DFT results

According to rev-vdW-DF2, 1T-HfSe2 (space group P-3m1) has a mean electron effective mass of 0.42 m_e. At the GGA-PBEsol level, Al4Pt2RhRu(110) surface (space group P4mm) (4.3 Å slab) shows a surface energy of 1.88 J/m2. According to SevenNet-0 (machine-learned potential), Al4NiIrRu4 (space group P4mm) has a volume of 13.4 Å³/atom. At the r²SCAN level, Co substituting for Ge in alpha-GeTe (space group R3m) (1 in 16) shows a net spin moment of the cell of 3 μB and a largest spin moment on one atom of 2.344 μB.